Computed values

formula, space group, functional, a-axis length [Å], cell length c [Å]
RuAl₅, No. 140, r2SCAN meta-GGA, 6.396, 9.698